r²SCAN run on CoCu8 intermetallic (I4/mmm, tetragonal), (001) surface, 3.6 Å film finished: spin polarisation of the electronic states near the Fermi level = -17.14 %, maximum local spin moment = 1.994 μ_B
r2SCAN+rVV10+SOC run on WSnS4 (tungsten tin sulfide) (Pmmn, orthorhombic), ultrathin sheet, 2 layers finished: cleavage energy = 0.36 J/m2
TM run on TaNb2N3 (tantalum niobium nitride) (Imm2, orthorhombic), substitutional vanadium impurity at the Nb site (site 2 of 2), 1 in 8 finished: average DOS within approximately ±0.4 eV of the Fermi level = 0.125 states/eV per atom
vdW-DF-C09 run on NiGe4 (P4/nbm), (101) surface, 7.6 Å film (remark: doubtful: it includes the strain energy of another functional's geometry) finished: γ_surf = 0.87 J/m2
r²SCAN run on La8 N1 P3 S3 (R-3m, rhombohedral), substitutional Te impurity at the S site (TeS), 1 in 6 finished: substitutional energy = 1.71 eV
PET-MAD-S 1.6 (machine-learned potential) run on HfTaNb (I4mm) (remark: without LO-TO splitting) finished: highest phonon wavenumber at q = 0 (without LO–TO splitting) = 174 cm^-1
LDA run on Hg1 Na1 P1 S4 (I-4, tetragonal), (100) surface, 6.3 Å film finished: valence band maximum below the vacuum level = 5.68 eV
mBEEF run on Nb2V2C3 (niobium vanadium carbide) (R3m, rhombohedral), substitutional W impurity at the Nb site (W_Nb) (6-fold site), 1 in 8 (remark: doubtful: it includes the strain energy of another functional's geometry) finished: substitutional energy = 1.33 eV
PBEsol run on RuNbO4 (ruthenium niobium oxide) (I41md, tetragonal), (110) surface, 4.8 Å film finished: electron affinity = 6.57 eV
PBEsol run on Rb2CaCdF6 (rubidium calcium cadmium fluoride) (Fm-3m, cubic), substitutional In impurity at the Cd site (InCd), 1 in 4 finished: substitutional energy = 0.83 eV
HSE06 run on Cs3Li3As2 (R-3m), Sn substituting for As, 1 in 8 finished: theoretical width of the largest electronic gap close to EF = 0.697 eV, theoretical electronic gap between occupied and empty levels = 0.257 eV, net spin magnetic moment per cell = 1 μ_B, maximum local spin moment = 0.286 μ_B
LDA run on ZrTa3C4 (zirconium tantalum carbide) (R-3m, rhombohedral), neutral Zr vacancy (VZr), 32-atom cell finished: average DOS within approximately ±0.4 eV of the Fermi level = 0.293 states/eV per atom
r²SCAN run on Al5 As3 In2 P4 (R3m, rhombohedral) finished: unit cell dimension a = 4.010 Å, c-axis length = 69.22 Å
PBEsol run on CaRu4Sn6 intermetallic (I-42m, tetragonal), substitutional Ga impurity at the Sn site (GaSn) (site 1 of 2), 1 in 18 finished: substitutional energy = 0.57 eV
r²SCAN run on Nb3Al2 (P4/mbm), (100) surface, 10.4 Å film finished: γ_surf = 2.63 J/m2
PBEsol run on C1 Hf2 N3 Ta2 (P-3m1, trigonal) finished: lowest optical-branch frequency at the BZ center (negative for an imaginary mode) = 84.50 cm^-1